DFT results

When one impact of a neutral 50 eV Ar atom on Si–H- and NH-bearing β-Si$_3$N$_4$(0001) (6.0 and 6.0 per nm² respectively) (incident along the normal, on a line that passes 0.10 Å from H 0.6 Å above the top and 0.53 Å from N 0.2 Å below the top, slab at 0 K, at the moment of the greatest force on the projectile) is calculated with RPBE on r2SCAN geometries (remark: not checked against measurements; one trajectory, not a mean), the potential energy with respect to the substrate at rest and the projectile at infinite separation is 11.64 eV. We ran PBEsol on r2SCAN geometries on one impact of a neutral 25 eV Ar atom on clean amorphous Al$_2$O$_3$ surface (incident along the normal, on a line that passes 0.83 Å from O 1.5 Å below the top and 1.21 Å from Al 1.9 Å below the top, slab at 0 K, at the moment of the greatest force on the projectile) (remark: not checked against measurements; one trajectory, not a mean; a learned potential made the glass) and found that its potential energy with respect to the substrate at rest and the projectile at infinite separation is 8.16 eV. When one impact of a neutral 25 eV Ar atom on Si(111), with one H on each top Si atom, after 5.2 exchanges per nm² of H for Br (incident along the normal, aimed at a point 0.1 Å from the highest Si atom, on a line that passes 0.11 Å from H 1.5 Å above the top and 0.10 Å from Si at the top, slab at 0 K, at the moment of the greatest force on the projectile) is calculated with HSE06 on r2SCAN geometries (remark: not checked against measurements; one trajectory, not a mean), the potential energy with respect to the substrate at rest and the projectile at infinite separation is 7.36 eV. When one impact of a neutral 35 eV Ar atom on clean Si$_{0.5}$Ge$_{0.5}$(100)-p(2×2) surface with buckled dimers (incident along the normal, aimed at a point 0.1 Å from the middle of the widest gap between the top atoms, on a line that passes 0.51 Å from Ge 2.9 Å below the top and 1.52 Å from Ge 4.3 Å below the top, slab at 0 K, at the moment of the greatest force on the projectile) is calculated with RPBE on r2SCAN geometries (remark: not checked against measurements; one trajectory, not a mean), the potential energy with respect to the substrate at rest and the projectile at infinite separation is 21.55 eV. We ran PBEsol on r2SCAN geometries on one impact of a neutral 50 eV Ar atom on ($\bar{1}$11)-oriented hydroxylated monoclinic HfO$_2$ with 2.3 terminal and 2.3 bridging OH per nm², after 3.1 per nm² of its OH were swapped for Cl (incident along the normal, aimed at a point 0.1 Å from the highest Hf atom, on a line that passes 1.87 Å from O at the top and 0.10 Å from Hf 1.0 Å below the top, slab at 0 K, at the moment of the greatest force on the projectile) (remark: not checked against measurements; the pseudopotentials make the closest collision's repulsion too high; one trajectory, not a mean) and found that its potential energy with respect to the substrate at rest and the projectile at infinite separation is 39.40 eV. We ran r2SCAN on one impact of a neutral 25 eV Ar atom on α-cristobalite SiO2(101) with 4.9 F per nm² (incident along the normal, on a line that passes 0.67 Å from F 0.9 Å above the top and 1.21 Å from Si 0.6 Å below the top, slab at 0 K, at the moment of the greatest force on the projectile) (remark: not checked against measurements; one trajectory, not a mean) and found that its potential energy with respect to the substrate at rest and the projectile at infinite separation is 8.96 eV.